## LiVO2F2 (P21)
r2SCAN+U results
calculated density: 3.40 g/cm^3
decomposition energy (negative if stable): 27 meV/atom